PBEsol gives a (112̄0) slab of ScGaN₂ (space group P3m1) (10.1 Å film) an E_vac − E_CBM of 2.5 eV.
PBE+rVV10L gives a (110) slab of face-centered cubic Pd (5.5 Å film) (remark: doubtful: it includes the strain energy of another functional's geometry) a γ_surf of 2.0 J/m^2. As measured, Pd (fcc, Fm-3m) has a mean surface energy of 2.1 J/m².